When MoCrCoIr (Pmmm) is calculated with DFT (r2SCAN), the Drude plasma energy ħΩ_p is 5.51 eV, the RMS Fermi velocity is 4.32 ×10⁵ m/s, the product of resistivity and mean free path is 7.86 ×10⁻¹⁶ Ω m², the lowest Drude plasma frequency is 4.71 eV, the ωp,max is 5.97 eV and the ρλ along the most favorable axis is 6.49 ×10⁻¹⁶ Ω m². When Zr₅Ni (Cm) is calculated with DFT (r2SCAN), the L* value is 81, the a* is 0.00, the b* is 2 and the CIE 1976 a,b chroma is 2. When Zr3TiO8 (I-42m) is calculated with DFT (r2SCAN), the me* in the ab plane is 2.1 m₀. We ran r2SCAN+rVV10 on C₉H₂₀Cl₄N₄O₂Si (P2₁) and found that its electron density-of-states effective mass is 4.7 m₀, its electron effective density of states (Nc) at 300 K is 2.6e+20 cm^-3, its energy separation to the next conduction band is 0.00 eV, its effective mass (holes) is 9.2 m₀, its density-of-states mass md* for holes is 9.3 m₀ and its effective density of states in the valence band at 300 K is 7.2e+20 cm^-3. When LaPdPb (P6̄2m) is calculated with DFT (r2SCAN), the ⟨q_Bader⟩(La) is 1.45 e, the ⟨q_Bader⟩(Pd) is -1.04 e and the ⟨q_Bader⟩(Pb) is -0.42 e. When LiGdSn (P6₃mc) is calculated with DFT (r2SCAN), the crystal density is 6.58 g/cm3. When K₂Na(CO₃)(HCO₃)·2H₂O (Pnma) is calculated with r2SCAN+rVV10, the B/G is 2.56, the longitudinal wave velocity is 4.24 km s⁻¹, the shear wave velocity is 2.15 km s⁻¹, the mean acoustic wave velocity is 2.41 km s⁻¹, the Debye temperature TD is 320 K and the minimum phonon thermal conductivity is 0.95 W/(m K). We ran DFT (r2SCAN) on WNi₁₅Al₄ (P4/mmm) and found that its ⟨V_Bader⟩(W) is 13.0 Å^3, its ⟨V_Bader⟩(Ni) is 12.5 Å^3 and its ⟨V_Bader⟩(Al) is 5.1 Å^3. When Cs4Ca3H10 (I4/mmm) is calculated with r2SCAN+SOC, the valence-band spin splitting is 0.00 meV, the linear-in-k valence-band spin-splitting parameter is 0.00 eV Å, the conduction-band spin splitting Δc is 0.00 meV and the k-linear conduction-band spin-splitting coefficient is 0.00 eV Å. We ran DFT (r2SCAN) on Pd₂GeAs (Pmc2₁) and found that its magnitude of CQ(As) is 49.2 MHz and its highest As NQR frequency is 27.9 MHz. When LiNi₂O₄ (Imma) is calculated with r2SCAN+U shifted to the HSE06 gap, the n (E ∥ a, λ = 589 nm) is 2.83, the real part of the refractive index for E ∥ b at 589 nm is 2.93 and the c-axis refractive index at 589 nm is 2.82. When Cu₂V₃Sb(PO₄)₆ (P1) is calculated with hybrid DFT (HSE06), the max abs(m) in V atomic spheres is 1.51 Bohr magnetons and the max abs(m) in Cu atomic spheres is 0.78 Bohr magnetons. When PtC6N4H12Cl2 (P-1) is calculated with r2SCAN+rVV10, the Pt 5d PDOS per atom integrated over occupied states is 8.4, the mean energy of the filled platinum 5d states measured from the valence band edge is -2.04 eV, the C 2p PDOS per atom integrated over occupied states is 2.7, the mean energy of the filled carbon 2p states measured from the valence band edge is -5.49 eV, the N 2p PDOS per atom integrated over occupied states is 3.3 and the mean energy of the filled nitrogen 2p states measured from the valence band edge is -5.13 eV. When HfTaMnFe (F4̄3m) is calculated with DFT (r2SCAN), the reflectance (λ = 450 nm) is 56 %, the reflectance (λ = 550 nm) is 55 %, the reflectance (λ = 633 nm) is 53 % and the reflectance (λ = 650 nm) is 52 %. We ran DFT (r2SCAN) on Ag₈Au₂Zn (C2/m) and found that its ⟨q_Bader⟩(Ag) is 0.04 e, its ⟨q_Bader⟩(Au) is -0.31 e and its ⟨q_Bader⟩(Zn) is 0.34 e. When Mg₄Rh₂Cu (R3̄m) is calculated with DFT (r2SCAN), the Drude plasma energy ħΩ_p is 4.88 eV, the RMS Fermi velocity is 6.82 ×10⁵ m/s, the product of resistivity and mean free path is 15.1 ×10⁻¹⁶ Ω m², the lowest Drude plasma frequency is 4.51 eV, the ωp,max is 5.06 eV and the ρλ along the most favorable axis is 14.1 ×10⁻¹⁶ Ω m². We ran DFT (r2SCAN) on CaFe₂In₉ (P6/mmm) and found that its largest on-site spin moment (sphere-integrated) is 2.33 Bohr magnetons. We ran r2SCAN+rVV10 on Na₃Tl₃SnCl₈ (R3̄m) and found that its splitting of the top two valence bands is 0.72 eV. We ran DFT (r2SCAN) on Ag₃Zn₇Al₂ (P2/m) and found that its ⟨V_Bader⟩(Ag) is 19.1 Å^3, its ⟨V_Bader⟩(Zn) is 15.0 Å^3 and its ⟨V_Bader⟩(Al) is 14.4 Å^3. We ran r2SCAN+U+rVV10 shifted to the HSE06 gap on Al₂TiI₂Br₆ (C2/m) and found that its real part of the refractive index for E ∥ b at 589 nm is 1.83, its refractive index at 589 nm in a direction 6° from the a axis is 1.92 and its RI at 589 nm (close to the ab-plane normal) is 1.97. When KNdTe2 (R-3m) is calculated with r2SCAN+rVV10, the effective mass of electrons is 0.48 m₀. When MnP₄O₁₂ (P2₁) is calculated with r2SCAN+U, the main component Vzz of the EFG tensor at Mn is -4.53 ×10²¹ V/m², the electric field gradient asymmetry η at the manganese nucleus is 0.30, the magnitude of CQ(Mn) is 36.1 MHz and the highest Mn NQR frequency is 10.7 MHz. When Lu₂GeI₂ (R3̄m) is calculated with r2SCAN+rVV10, the enthalpy of formation is -1.32 eV atom⁻¹. When Li₃V₂O₂(PO₄)₂ (P1̄) is calculated with r2SCAN+U, the effective mass of electrons is 2.90 m₀. We ran DFT (r2SCAN) on LaPt₃Si (I4mm) and found that its mean imaginary part of the interband dielectric function from 800 to 2500 nm is 37. We ran DFT (r2SCAN) on ordered BaMg₀.₇₅Zn₀.₂₅ (Pmm2) and found that its Ba 5d projected DOS at the Fermi level (states/eV per Ba atom) is 1.11 and its Zn 3d projected DOS at the Fermi level (states/eV per Zn atom) is 0.003. We ran hybrid DFT (HSE06) on FeGeSbO₆ (P4₂nm) and found that its calculated Eg (direct) is 3.50 eV and its calculated band gap in the presence of spin-orbit coupling is 3.50 eV. We ran DFT (r2SCAN) on Sc₂FeGa₃ (P6₃/mmc) and found that its Sc 3d projected DOS at the Fermi level (states/eV per Sc atom) is 0.90, its Fe 3d projected DOS at the Fermi level (states/eV per Fe atom) is 1.03, its Ga 4s projected DOS at the Fermi level (states/eV per Ga atom) is 0.035 and its Ga 4p projected DOS at the Fermi level (states/eV per Ga atom) is 0.16. We ran r2SCAN+rVV10 on ordered Hg₀.₅Cd₀.₅Te (I4̄2d) and found that its shear modulus μ is 13.5 GPa, its Young's modulus (Y) is 36.5 GPa, its ν is 0.36, its crystal density is 6.81 g/cm3, its bulk modulus B is 42.9 GPa and its universal anisotropic index is 1.2. When CaScNi2Si4 (Amm2) is calculated with DFT (r2SCAN), the stiffness coefficient c44 is 57.8 GPa, the stiffness coefficient c55 is 84.5 GPa and the stiffness coefficient c66 is 62.5 GPa. We ran DFT (r2SCAN) on ordered Ba₀.₅Ca₀.₅Te (C2/m) and found that its r2SCAN band gap without spin-orbit coupling is 1.84 eV. We ran DFT (r2SCAN) on Pd₈SnAs₂ (C2/m) and found that its unscreened Drude plasma frequency ħω_p is 4.38 eV, its lowest bare plasma energy over all polarisations is 3.94 eV, its lowest plasmon energy is 16.21 eV, its plasmonic quality factor −ε1/ε2 at 633 nm is 0.20, its absorptance averaged over the solar spectrum in the opaque limit is 40 % and its luminous transmittance of a 10 nm thick film is 28 %.